First-principles data

ωB97X-D3(BJ) gives gaseous BHCl2 a permanent dipole moment of 0.52 D.
PBE0-D3(BJ) predicts that gaseous WOF4(OH2) has a permanent dipole moment of 4.15 D, a HOMO energy level of -10.79 eV, a theoretical ΔE_HOMO-LUMO of 7.49 eV, an E_ZPE of 99.7 kJ/mol, a S°(298 K) of 403 J/(mol K) and a harmonic wavenumber of the strongest infrared band of 683 1/cm.